- GaAl5N6 [P3m1, #156]: PBEsol density ρ 3.764 g/cm3, mean distance to the closest neighbouring atom 1.899 Å, lattice constant a 3.124 Å, c 15.06 Å, average of the 4 shortest interatomic distances from the Ga site 1.933 Å